When CHCCHC on Ni(111) is calculated with optB88-vdW//rev-vdW-DF2 (remark: the same calculation in rev-vdW-DF2 missed its lab check), the E_form using CH4 gas and H2 gas as references is 5.01 eV. When an In atom (neighbours O at 2.04, 2.10, 2.23, 2.29, 2.33 and 2.63 Å; nearest metal Ga at 2.92 Å; 3.8 Å from the defect) at an O vacancy (charge +2; the missing O was bonded to 1 In, 1 Ga and 1 Zn; nearest metals Ga at 1.7 Å, Zn at 2.4 Å, In at 2.9 Å, Zn at 3.1 Å and In at 3.6 Å) in amorphous InGaZnO4 cooled from the melt at 270 K/ps is calculated with r2SCAN meta-GGA (remark: such values missed their lab check, which had only other elements; a learned potential made the glass; the structure isn't a minimum in HSE06; the sign means little, as η is near 1), the ¹¹⁵In quadrupole coupling C_Q (eQV_zz/h) is 184 MHz and the electric-field-gradient (EFG) asymmetry η is 0.91. When a 4-atom Ta cluster on monolayer MoS2 (lowest form found, unreacted with the surface) is calculated with r2SCAN+rVV10 (remark: this method missed its lab check; rests on an intact structure that is metastable against reacting with the surface), the island binding energy per atom with respect to well-separated adatoms (> 0 if bound) is 2.33 eV, the E_(N−1) + E1 − EN (adsorbed clusters and isolated adatom) is 3.22 eV, the E/atom above the bulk metal is 2.89 eV and the average energy per atom needed to remove all atoms of the cluster from the surface to vacuum as free atoms is 5.42 eV. We ran RPBE ΔSCF on r2SCAN+rVV10 geometries on a surface Ti atom (bonded to 8 Si, and to Cl and Ti of the adsorbate; level with the adsorbate-free surface's top heavy atom; one of 2 alike) beside reacted TiCl4 (split into Cl3Ti (on Si and Ti) and Cl (on Ti)) on pristine C54 TiSi2(001) (surface coverage 0.64 nm⁻²) (remark: its lab check passed, but had no case like this; the thin slab distorts; the surface is metastable, as it has a lower form; its calibration, in a metal, may not carry over; other products may be lower) and found that its Ti 2p3/2 binding energy (referenced to the Fermi level, calibrated to one measured line) is 453.97 eV.